At the r²SCAN with half a core hole level, an O atom (neighbours Ga at 1.88 Å (which has 4 O), Ga at 2.00 Å (3 O), Zn at 2.08 Å (4 O), Zn at 2.30 Å (4 O); 2.47 Å from the defect) at an O vacancy (charge 0; the missing O was bonded to 2 Ga and 2 Zn; nearest metals Ga at 1.5 Å, Zn at 1.8 Å, Zn at 1.9 Å, Ga at 2.4 Å and Zn at 3.5 Å) in amorphous InGaZnO4 (cooled at 3 K/ps) (1 eV broadening, energy scale calibrated to ZnO's measured peak) (remark: not checked against measurements; a learned potential made the glass) shows a peak cross-section of the O K-edge absorption (the only peak) of 1.39 Mb.